With transition-state theory on r²SCAN+rVV10 (no better than guessing on published processes), we obtain for the initial uptake of (1-ethyl-1,4-cyclohexadiene)(ethylbenzene)ruthenium with no inhibitor on bare Ru(0001) versus 4H-SiC(0001), with one H on each top Si atom (at 10 Pa precursor) (remark: this method missed its lab check on sticking probabilities; first steps on ideal surfaces, not a film's selectivity; this approach missed its lab check on selectivity; uptake on H-terminated SiC may be too low; uptake on Ru(0001) may be too high) a log10 of the adsorption rate ratio Ru(0001)/H-terminated SiC at 150 °C of 17.6, a log10 of the adsorption rate ratio Ru(0001)/H-terminated SiC at 250 °C of 15.0 and a log10 of the adsorption rate ratio Ru(0001)/H-terminated SiC at 350 °C of 13.3.